Computed values

CaYSi2Te6 [R3] / r2SCAN / net magnetization 0.00 μB/atom
Ti$_5$ReO$_{12}$ (titanium rhenium oxide) [P$\bar{1}$] / r²SCAN+U / net magnetization 0.00 μB/atom
sodium metasilicate (Na$_2$SiO$_3$) [Pnma] / r2SCAN / net magnetization 0.00 μB/atom
Ag2CdSnSe4 [Pm] / r²SCAN+rVV10 / net magnetization 0.00 μB/atom
CaRhO$_3$ (calcium rhodium oxide) [P2$_1$/m] / r2SCAN (remark: the magnetic order is undecided) / net magnetization 0.20 μB/atom
MoBSb [C2/m] / r2SCAN / net magnetization 0.00 μB/atom
CaYNiGa$_3$ intermetallic [P$\bar{4}$m2] / r2SCAN / net magnetization 0.00 μB/atom
MgZr$_8$Al$_2$Pb$_3$SnN$_4$ [Pmn2$_1$] / r2SCAN / net magnetization 0.00 μB/atom
Sr2BiInO6 [P21/c] / r2SCAN / net magnetization 0.00 μB/atom
Mn$_2$GeTe$_4$ [Pnma] / r²SCAN+rVV10 / net magnetization 0.00 μB/atom
Ta$_3$Ga$_2$C$_2$ (tantalum gallium carbide) [P$\bar{3}$m1] / r2SCAN / net magnetization 0.00 μB/atom
InHf$_3$N$_5$ (indium hafnium nitride) [Cmcm] / r2SCAN / net magnetization 0.00 μB/atom